Calculated properties

Task: estimate the harmonic transition-state theory on rev-vdW-DF2 result for oxygen atom transfer from the adsorbed CH(O)CHCHCHCH ring to the Ru(10-11) surface to leave adsorbed Cp (remark: this method missed its lab check on barriers).
Answer: 200 °C forward rate constant, log10(k/s⁻¹) 7.9, 300 °C forward rate constant, log10(k/s⁻¹) 8.9, 400 °C forward rate constant, log10(k/s⁻¹) 9.5 and log10 of the backward rate constant in site⁻¹ s⁻¹ at 300 °C and unit coverages -3.3

Q: What does harmonic transition-state theory on RPBE//rev-vdW-DF2 give for BHN(CH3)2* dissociation into N(CH3)2* and BH* on Mo(110)?
A: The 200 °C forward rate constant, log10(k/s⁻¹) is -0.9, the 300 °C forward rate constant, log10(k/s⁻¹) is 1.6, the 400 °C forward rate constant, log10(k/s⁻¹) is 3.3 and the log10 of the backward rate constant in site⁻¹ s⁻¹ at 300 °C and unit coverages is 5.9.